Computed values

crystal; case; functional; remark; core-level C 1s binding-energy shift (relative to C bonded to H, C and 2 Co in gaseous CCTBA) [eV]; initial-state part of the C 1s shift (relative to C bonded to H, C and 2 Co in gaseous CCTBA) [eV]; final-state (screening) part of the C 1s shift (relative to C bonded to H, C and 2 Co in gaseous CCTBA) [eV]
amorphous SiO2 bearing 4.1 OH groups per square nanometer; "C atom (in a molecule with no bond to the surface; bonded to H, C and 2 Co) of intact adsorbed dicobalt hexacarbonyl tert-butylacetylene, surface coverage 0.69 nm⁻²"; r2SCAN ΔSCF on r2SCAN+rVV10 geometries; "not checked against measurements; one small patch, and a learned potential made the glass; the surface is metastable, as it has a lower form"; -0.60; 0.05; -0.65